Computed values

m-HfO2, pair made of scandium replacing hafnium and titanium replacing hafnium | HSE06 hybrid DFT | binding energy of the complex for Sc_Hf (q = 0) + Ti_Hf (q = 0) → (Sc_Hf-Ti_Hf) (q = 0) (energy released on pairing): 0.08 eV | binding energy of the complex for Sc_Hf (q = -1) + Ti_Hf (q = 0) → (Sc_Hf-Ti_Hf) (q = -1) (energy released on pairing): 0.11 eV | binding energy of the complex for Sc_Hf (q = -1) + Ti_Hf (q = -1) → (Sc_Hf-Ti_Hf) (q = -2) (energy released on pairing): -0.18 eV | binding energy of the complex for Sc_Hf (q = -1) + Ti_Hf (q = -2) → (Sc_Hf-Ti_Hf) (q = -3) (energy released on pairing): -0.34 eV